Calculated properties

HSEsol gives BaSr2Tc3O9 (I4/mmm, #139) a calculated least direct gap of 2.78 eV, a density of 6.79 g/cm³ and an energy above competing phases of 7 meV/atom. HSE06 predicts that Ca4VO5 (R-3m) has a calculated least direct gap of 2.91 eV. SCAN gives fluorite-type SrBr2 a calculated least direct gap of 4.91 eV. In experiments on SrCu2O2 (I41/amd), the band gap is 3.3 eV (298 K). HSE06 gives SrCu2O2 (I41/amd) a calculated least direct gap of 3.12 eV. LAK gives Sr2Mg3ZnP4 (C2/m, #12) a calculated least direct gap of 1.83 eV and a calculated band gap with spin-orbit coupling of 1.82 eV. HSE06 predicts that BiRuSiO5 (C2/c, #15) has a calculated least direct gap of 2.28 eV. r2SCAN+rVV10 predicts that delafossite CuRhO2 (R-3m) has a calculated least direct gap of 1.45 eV. r2SCAN+rVV10 gives ScHf3N5 (P-1, #2) a calculated least direct gap of 1.49 eV.